Simulation summary

With DFT-HSE06, we obtain for Bi2Ca6PS (P21/c) a calculated band gap E_g of 0.00 eV.
Calculations on YCuGe (P63/mmc) with DFT-HSE06 yield a calculated band gap E_g of 0.00 eV.
With DFT-HSE06, we obtain for BaCa2EuSb2O (I4mm) a calculated band gap E_g of 0.76 eV.
Calculations on AcO6PbTa (P-31c) with DFT-HSE06 yield a calculated band gap E_g of 3.51 eV.
With DFT-HSE06, we obtain for FHSr (P4/nmm) a calculated band gap E_g of 3.99 eV.
Calculations on BrNaO3 (P213) with DFT-HSE06 yield a calculated band gap E_g of 6.35 eV. In the lab, it shows an optical gap of 4.85 eV (single crystal, fundamental absorption, indirect transitions, optical absorption).
With DFT-HSE06, we obtain for Pb2S6TbU (R3) (remark: 4f levels left out) a calculated band gap E_g of 2.18 eV.
With DFT-HSE06, we obtain for Ru2Se3Te (Pm) a calculated band gap E_g of 0.00 eV.
Calculations on CrFe3O24P6Sb2 (R3) with DFT-HSE06 yield a calculated band gap E_g of 3.52 eV.
Calculations on Na2Pb3PuSe6 (C2/m) with r2SCAN+rVV10 yield a calculated band gap E_g of 0.39 eV.
With DFT-r2SCAN, we obtain for Ba6Ca5Sr (Cmmm) a calculated band gap E_g of 0.00 eV.
With DFT-HSE06, we obtain for CoHfO8Sr4 (Cmmm) a calculated band gap E_g of 2.91 eV.